First-principles data

Q: What does PBE give for RhPt2Pd2Au3 (P2/m) (-2% biaxial strain in the (001) plane)?
A: The strain energy is 11.62 meV per atom, the mean in-plane stress (negative in compression) is -5.853 GPa and the degree of spin polarisation around E<sub>F</sub> is -1.43 %.

Task: estimate the PET-MAD-S 1.6 (machine-learned potential) result for InGa<sub>2</sub>P<sub>3</sub> (No. 44) (ε<sub>biax</sub> = -2% in the (001) plane).
Answer: strain energy 6.332 meV per atom and mean in-plane stress (negative in compression) -2.379 GPa

Task: estimate the MEAM (force field) result for α-cobalt metal (No. 194) (ε<sub>biax</sub> = -1.6% in the (0001) plane).
Answer: strain energy 6.938 meV per atom and mean in-plane stress (negative in compression) -6.509 GPa

Task: estimate the PET-MAD-S 1.6 (machine-learned potential) result for Ba2SrPbO (P4/mmm) (+2.4% biaxial strain in the (001) plane).
Answer: strain energy 8.068 meV per atom and mean in-plane stress (negative in compression) 1.715 GPa

Task: estimate the CHGNet 0.3.0 (machine-learned potential) result for W<sub>6</sub>MoN<sub>7</sub> (No. 187) (ε<sub>biax</sub> = +2% in the (11-20) plane).
Answer: strain energy 9.914 meV per atom and mean in-plane stress (negative in compression) 7.048 GPa

Task: estimate the MEAM (force field) result for Fe<sub>3</sub>Co<sub>5</sub> (No. 25) ((010) plane strained biaxially by +1.6%, remaining dimensions unchanged).
Answer: strain energy 10.67 meV per atom and mean in-plane stress (negative in compression) 8.111 GPa

Q: What does MACE-MPA-0 (machine-learned potential) give for Ni<sub>3</sub>Ga<sub>2</sub>Sn<sub>2</sub> (No. 8) (+2% uniaxial deformation along [100])?
A: The strain energy is 1.691 meV per atom and the longitudinal stress in uniaxial tension (+) or compression (−) is 1.665 GPa.

Q: What does Tersoff (force field) give for Ge<sub>9</sub>Si (No. 160) (ε<sub>biax</sub> = -0.5% in the (0001) plane)?
A: The strain energy is 0.667 meV per atom and the mean in-plane stress (negative in compression) is -0.960 GPa.

Task: estimate the PET-OMAD-S (machine-learned potential) result for InGaSb<sub>2</sub> (No. 8) (ε<sub>biax</sub> = +2.4% in the (100) plane).
Answer: strain energy 10.17 meV per atom and mean in-plane stress (negative in compression) 2.074 GPa

Task: estimate the PET-OMAD-S (machine-learned potential) result for NbTaN<sub>2</sub> (No. 187) (ε<sub>biax</sub> = -1% in the (0001) plane).
Answer: strain energy 4.028 meV per atom and mean in-plane stress (negative in compression) -6.331 GPa

Q: What does PBE+D3(BJ) give for K<sub>5</sub>AgSe<sub>3</sub> (No. 189) (ε<sub>biax</sub> = +0.75% in the (0001) plane)?
A: The strain energy is 0.702 meV per atom and the mean in-plane stress (negative in compression) is 0.415 GPa.

Q: What does PBE give for LiNiO<sub>6</sub>Cl (No. 149) (ε<sub>biax</sub> = -1% in the (11-20) plane)?
A: The strain energy is 1.380 meV per atom and the mean in-plane stress (negative in compression) is -1.742 GPa.

Task: estimate the GFN1-xTB (tight binding) result for AlGaAs2 (P-4m2) (-0.8% biaxial strain in the (001) plane).
Answer: strain energy 0.739 meV per atom and mean in-plane stress (negative in compression) -0.651 GPa

Q: What does PET-MAD-S 1.6 (machine-learned potential) give for Ti<sub>8</sub>C<sub>5</sub> (No. 166) ((0001) plane strained biaxially by +3%, remaining dimensions unchanged)?
A: The strain energy is 28.31 meV per atom and the mean in-plane stress (negative in compression) is 11.89 GPa.

Task: estimate the CHGNet 0.3.0 (machine-learned potential) result for rock-salt strontium monotelluride ((111) plane strained biaxially by -3.6%, remaining dimensions unchanged).
Answer: strain energy 20.99 meV per atom and mean in-plane stress (negative in compression) -2.837 GPa

Q: What does SevenNet-l3i5 (machine-learned potential) give for SnSiGe<sub>2</sub> (No. 115) (ε<sub>biax</sub> = +1.5% in the (100) plane)?
A: The strain energy is 3.502 meV per atom and the mean in-plane stress (negative in compression) is 1.469 GPa.

Q: What does PET-MAD-S 1.6+D3(BJ) (machine-learned potential) give for LiOH (P4/nmm) (-1.6% uniaxial strain along [110])?
A: The strain energy is 0.561 meV per atom and the longitudinal stress in uniaxial tension (+) or compression (−) is -1.333 GPa.

Q: What does PET-OMat-S+D3(BJ) (machine-learned potential) give for 2H-SnS2 (P-3m1) (+5.4% shear strain between [1-100] and [0001])?
A: The strain energy is 1.195 meV per atom and the shear stress is 0.324 GPa.

Q: What does MACE-MPA-0 (machine-learned potential) give for LiSbTe<sub>2</sub> (No. 164) (-3% uniaxial deformation along [0001])?
A: The strain energy is 2.610 meV per atom and the longitudinal stress in uniaxial tension (+) or compression (−) is -1.012 GPa.

Q: What does LDA give for yttrium monoaluminate (YAlO<sub>3</sub>) (No. 167) (ε<sub>biax</sub> = +1% in the (0001) plane)?
A: The strain energy is 3.132 meV per atom and the mean in-plane stress (negative in compression) is 5.098 GPa.

Task: estimate the r²SCAN+SOC result for zinc-blende cadmium(II) telluride (No. 216) (+0.5% uniaxial deformation along [111]).
Answer: strain energy 0.144 meV per atom and longitudinal stress in uniaxial tension (+) or compression (−) 0.257 GPa

Q: What does PBE give for CdZnO<sub>2</sub> (No. 160) (+3% uniaxial deformation along [0001])?
A: The strain energy is 5.562 meV per atom and the longitudinal stress in uniaxial tension (+) or compression (−) is 4.312 GPa.

Task: estimate the PBEsol result for In<sub>3</sub>Ga<sub>3</sub>NAs<sub>5</sub> (No. 6) (-0.8% uniaxial deformation along [001]).
Answer: strain energy 0.569 meV per atom and longitudinal stress in uniaxial tension (+) or compression (−) -0.943 GPa

Q: What does PBE+D3 give for In<sub>2</sub>GaP<sub>2</sub>As (No. 44) (ε<sub>biax</sub> = -0.75% in the (001) plane)?
A: The strain energy is 0.811 meV per atom and the mean in-plane stress (negative in compression) is -0.694 GPa.